DFT results

a 4-atom Ta cluster on Si(111), with one CH3 on each top Si atom, lowest form found, unreacted with the surface; HSE06+D3(BJ)//r2SCAN+rVV10 (remark: the same calculation in r2SCAN+rVV10 missed its lab check; includes a change of depth between the clusters; rests on an intact structure that is metastable against reacting with the surface); energy required to break up into separate 2- and 2-atom clusters on the surface: 6.48 eV
beta-gallium oxide, zinc–carbon complex (Zn_Ga–C_O), charge +3, on the O site with 3 Ga at 1.84 to 1.94 Å and the Ga site with 4 O at 1.84 to 1.87 Å, atom: Zn with 3 O at 1.89 to 2.33 Å and 2 Ga at 2.44 to 2.58 Å, part of the defect; r2SCAN ΔSCF (remark: such values missed their lab check, which had only other elements); Zn 2p XPS chemical shift vs. Zn on the Ga site (q = -1): 2.68 eV; initial-state component of the Zn 2p XPS chemical shift, referenced to zinc substituting for gallium in the -1 charge state: 3.66 eV; final-state screening term in ΔEB(Zn 2p) relative to Zn_Ga(q = -1): -0.98 eV
amorphous InGaZnO_x (In/Ga/Zn molar ratio 2/3/1), Ga atom (bonded to 5 O at 1.81 to 2.06 Å), defect-free, quenched sample 6; HSE06 on r2SCAN geometries (remark: such values missed their lab check; a learned potential made the glass); gallium-71 quadrupolar coupling C_Q: -38.1 MHz
OH-terminated m-HfO2(-111) (terminal OH: 2.3 nm⁻², bridging OH: 2.3 nm⁻²), N atom (bonded to 2 C and Sn; N-C 1.44 to 1.45 Å, N-Sn 2.08 Å) of intact adsorbed Sn(NMe2)4, coverage 0.76 per nm²; r2SCAN+rVV10 (remark: at best metastable, as a reacted form is lower); height above the topmost non-hydrogen atom of the adsorbate-free surface: 2.5 angstrom
(CH3)2NNH2 on NH/Ru(0001) at a precoverage of 9.8 NH/nm², 1.02 nm² cell; rev-vdW-DF2 (remark: this method missed its lab check on clean surfaces); E_ads (negative if bound): -0.65 eV
clean InP(110) with adsorbed Si2H6, coverage 0.68 per nm², intact; r2SCAN+rVV10; d_min(H_ads-In_surf): 2.34 angstrom; largest adsorption-induced change in Si-H bond length: 0.017 angstrom; maximum adsorption-induced Si–Si bond length change: 0.011 angstrom
adsorbed C atom on the Si-terminated tetragonal WSi2(112) surface precovered with 14.5 Si atoms/nm², 1.24 nm² cell; RPBE//rev-vdW-DF2 (remark: the same calculation in rev-vdW-DF2 missed its lab check on clean surfaces; the search may have missed a lower arrangement of the layer); E_form using CH4 gas and H2 gas as references: 1.29 eV
amorphous In-Ga mixed oxide with a molar In-to-Ga ratio of 3:1, In atom (bonded to 5 O; 2.56 Å from the defect) at interstitial H (charge +1; as a hydroxyl; nearest metals In at 2.6 Å, Ga at 2.6 Å, Ga at 2.7 Å, In at 2.9 Å and In at 2.9 Å); HSE06 on r2SCAN geometries (remark: such values missed their lab check, which had only other elements; a learned potential made the glass); ¹¹⁵In nuclear quadrupole coupling constant (C_Q): 187 MHz
hafnon (hafnium silicate), yttrium–lanthanum complex (Y_Hf–La_Hf), charge 0, spin 1, about C1 symmetry, nucleus: O with 1 Si at 1.60 Å, 1 Y at 2.29 Å and 1 La at 2.38 Å, 5.39 Å from the atom with the most spin; DD-PBE0 on HSE06 geometries (remark: the defect's images may have set the spin's place); a_iso(¹⁷O): -9.66 MHz; anisotropic ¹⁷O hyperfine coupling constant b (A∥ = a + 2b): -30.9 MHz; e²qQ/h for ¹⁷O: -6.68 MHz; Voronoi atomic spin population ρ: 0.370 electrons
amorphous Ta2O5 capacitor with TiN(001) electrodes and 5.2 excess O atoms per nm², Ti atom (bonded to 3 O at 1.82 to 2.17 Å and 2 N at 2.09 to 2.21 Å; bonded to the added O; 1.0 Å outside the electrode's outer plane) at interstitial O (1.8 Å into the amorphous Ta2O5 from the electrode's outer plane) in a stack; LAK ΔSCF on r2SCAN geometries (remark: atoms' shifts narrowly missed their lab check; one small model of the interface; includes a wider rearrangement of the stack); Ti 2p3/2 XPS peak position in binding energy (EF = 0, calibrated to one measured peak): 456.40 eV; Ti 2p BE shift vs. the mean BE inside the defect-free electrode: 1.48 eV
clean Cu(100), Cl atom (bonded to 4 Cu of the surface) of reacted Si2Cl6 (split into Cl5Si2 (on Cu) and Cl (on Cu)), coverage 0.99 per nm²; r2SCAN ΔSCF on r2SCAN+rVV10 geometries (remark: not checked against measurements; other products may be lower); Cl 2p3/2 binding energy shift relative to Cl bonded to Si in gas-phase Si2Cl6 (work function of the adsorbate-free surface added): -3.19 eV; Cl 2p3/2 BE shift, initial-state part (adsorbate-free surface WF added, reference: Cl bonded to Si in gas-phase Si2Cl6): -0.17 eV; Cl 2p3/2 BE shift due to final-state effects, referenced to Cl bound to Si in Si2Cl6 vapor (WF of the adsorbate-free surface added to the BE): -3.02 eV
α-cristobalite SiO2(101) with 4.9 single silanols per nm² after addition of 0.6 HF per nm², recoil ejection of SiF from the surface, kick along the outward normal to the group SiF as a whole, which has 3 Si-O bonds to the surface and whose Si lies 3.13 Å below the highest atom, 1.63 nm² cell at 0 K, one trajectory after a recoil of 27.94 eV; r2SCAN molecular dynamics; restoring force on SiF at 5.08 fs: 10.21 eV/Å; restoring force on SiF at 10.34 fs: 12.56 eV/Å; restoring force on SiF at 16.95 fs: 7.87 eV/Å; restoring force on SiF at 24.15 fs: 5.60 eV/Å; restoring force on SiF at 32.2 fs: 3.51 eV/Å; restoring force on SiF at 41.64 fs: 3.09 eV/Å
amorphous phase of InGaZnO4 (3 K/ps quench), In atom (neighbours O at 2.08, 2.11, 2.11, 2.16, 2.23 and 2.35 Å; nearest metal In at 3.20 Å; 3.78 Å from the defect) at an O vacancy holding one H (charge 0; as H on metal; the missing O was bonded to 1 In and 2 Ga; nearest metals Ga at 1.8 Å, Ga at 2.2 Å, In at 2.4 Å, In at 3.2 Å and In at 3.7 Å); LAK on r2SCAN geometries (remark: not checked against measurements; a learned potential made the glass; it may ionize in a larger cell; the isotropic part lacks core polarization; this form is never the stable one in HSE06); isotropic hyperfine constant A_iso of ¹¹⁵In: 68.6 MHz; ¹¹⁵In HFCC (smallest-magnitude principal component): 67.4 MHz; ¹¹⁵In hyperfine coupling tensor principal component (intermediate in magnitude): 67.6 MHz; ¹¹⁵In hyperfine coupling tensor principal component (largest in magnitude): 70.7 MHz
amorphous Ga-Zn mixed oxide with a molar Ga-to-Zn ratio of 1:5, Zn atom (bonded to 4 O; 3.83 Å from the defect) at interstitial H (charge -1; as a hydroxyl; nearest metals Ga at 2.4 Å, Zn at 2.6 Å, Zn at 2.7 Å, Zn at 2.8 Å and Zn at 2.8 Å); LAK on r2SCAN geometries (remark: such values missed their lab check; a learned potential made the glass; metals trap two of the electrons, and in HSE06 such forms are almost never as stable as charge +1; includes a lasting rearrangement of the glass); ⁶⁷Zn quadrupole coupling C_Q (eQV_zz/h): 18.3 MHz
Ru migration along a Σ3 [1-10](111) symmetric tilt boundary of bcc-Mo; RPBE (remark: the same calculation in r2SCAN missed its lab check); migration activation energy Em of interstitial(cy) Ru parallel to [1-10]: 1.31 eV; migration activation energy Em of interstitial(cy) Ru parallel to [11-2]: 1.31 eV
Al(dmap) adsorbed on Al-terminated Ni2Al3(10-11), dmap: 1-dimethylamino-2-propoxide; rev-vdW-DF2 (remark: this method missed its lab check); energy of formation from Al(s), CH4(g), H2O(g), NH3(g) and H2(g): 2.18 eV